Calculated properties

Within HSE06 hybrid DFT, the (101) surface of BiGa2S4 in P4/nnc (ending in half a plane of S over half a plane of Ga, half a plane of S, S, Ga, S and Bi, from the bulk band edges) is found to have an electron affinity of 3.53 eV.
Within r2SCAN+rVV10, a (100)-oriented surface of orthorhombic CdSb2 in Pna21 (CdSb-terminated, with 2 Sb beneath, from the bulk band edges) is found to have an electron affinity of 3.70 eV.
Within HSE06 hybrid DFT, a (001)-oriented surface of monoclinic Ba3Y2Cu2PtO10 in C2/m (terminated by half a plane of O, with O beneath, from the bulk band edges) is found to have an electron affinity of 2.65 eV.
The (101) surface of Sn3GeO5 in P21 (ending in Sn over Sn and 2 O, from the bulk band edges) was studied in HSE06 hybrid DFT, where its electron affinity equals 2.95 eV.
A (110)-oriented surface of orthorhombic ZnGeAsP in I212121 (ZnGeAs2-terminated, with ZnGeP2 beneath, from the bulk band edges) was studied in HSE06 hybrid DFT, where its electron affinity equals 3.77 eV.
Within r2SCAN meta-GGA, a (101)-oriented surface of tetragonal Ti3Pt4Bi2Sb2 in I-42m (Bi-terminated, with Pt beneath, from the bulk band edges) is found to have an electron affinity of 3.82 eV.
The (10-10) surface of Na6MnO4 in P63mc (ending in Na over 2 Na, from the bulk band edges) was studied in r2SCAN+U, where its electron affinity equals 0.85 eV.
The (101) surface of BaAg2SiSe4 in I-42m (ending in half a plane of Ba over Se, from the bulk band edges) was studied in HSE06 hybrid DFT, where its electron affinity equals 2.31 eV.